Computed values

tetragonal CaCu₃Sc₂ (P4/mmm, tetragonal)
functional: DFT (r2SCAN)
average QTAIM atomic volume of Ca: 14.7 Å^3
average QTAIM atomic volume of Sc: 11.7 Å^3
average QTAIM atomic volume of Cu: 24.2 Å^3

cubic MgRuSnZr (F-43m, cubic)
functional: DFT (r2SCAN)
average QTAIM atomic volume of Mg: 5.6 Å^3
average QTAIM atomic volume of Zr: 16.0 Å^3
average QTAIM atomic volume of Ru: 24.9 Å^3
average QTAIM atomic volume of Sn: 24.7 Å^3

orthorhombic IrSiTb (Pnma, orthorhombic)
functional: DFT (r2SCAN)
average QTAIM atomic volume of Tb: 15.7 Å^3
average QTAIM atomic volume of Ir: 23.5 Å^3
average QTAIM atomic volume of Si: 14.7 Å^3

orthorhombic BaCaMgP₂ (Cmc2₁, orthorhombic)
functional: r2SCAN+rVV10
average QTAIM atomic volume of Ba: 29.1 Å^3
average QTAIM atomic volume of Ca: 14.1 Å^3
average QTAIM atomic volume of Mg: 6.8 Å^3
average QTAIM atomic volume of P: 40.5 Å^3

C16H13Cl5CoN4 (P-1)
functional: r2SCAN+rVV10
average QTAIM atomic volume of Co: 12.6 Å^3
average QTAIM atomic volume of C: 9.7 Å^3
average QTAIM atomic volume of N: 13.2 Å^3
average QTAIM atomic volume of H: 4.8 Å^3
average QTAIM atomic volume of Cl: 32.3 Å^3

triclinic Mn₃S₅Tl (P-1, triclinic)
functional: DFT (r2SCAN)
average QTAIM atomic volume of Tl: 30.8 Å^3
average QTAIM atomic volume of Mn: 10.0 Å^3
average QTAIM atomic volume of S: 23.8 Å^3

tetragonal PdPt₂Sn (P4/mmm, tetragonal)
functional: DFT (r2SCAN)
average QTAIM atomic volume of Pt: 17.8 Å^3
average QTAIM atomic volume of Pd: 15.1 Å^3
average QTAIM atomic volume of Sn: 14.1 Å^3

cubic CoMgRuTa (F-43m, cubic)
functional: DFT (r2SCAN)
average QTAIM atomic volume of Mg: 4.8 Å^3
average QTAIM atomic volume of Ta: 14.8 Å^3
average QTAIM atomic volume of Co: 16.0 Å^3
average QTAIM atomic volume of Ru: 21.6 Å^3

monoclinic Bi₂F₂O₉Rb₂Se₃ (Cm, monoclinic)
functional: DFT (r2SCAN)
average QTAIM atomic volume of Rb: 24.5 Å^3
average QTAIM atomic volume of Bi: 17.6 Å^3
average QTAIM atomic volume of Se: 16.4 Å^3
average QTAIM atomic volume of O: 15.7 Å^3
average QTAIM atomic volume of F: 14.4 Å^3

Pb2RuCl8 (C2/m)
functional: r2SCAN+rVV10
average QTAIM atomic volume of Pb: 23.4 Å^3
average QTAIM atomic volume of Ru: 12.5 Å^3
average QTAIM atomic volume of Cl: 29.2 Å^3

NdNi2P2 (I4/mmm)
functional: DFT (r2SCAN)
average QTAIM atomic volume of Nd: 17.5 Å^3
average QTAIM atomic volume of Ni: 11.5 Å^3
average QTAIM atomic volume of P: 16.6 Å^3

orthorhombic Al₁₀LaNi₂ (Cmcm, orthorhombic)
functional: DFT (r2SCAN)
average QTAIM atomic volume of La: 21.3 Å^3
average QTAIM atomic volume of Ni: 21.0 Å^3
average QTAIM atomic volume of Al: 14.5 Å^3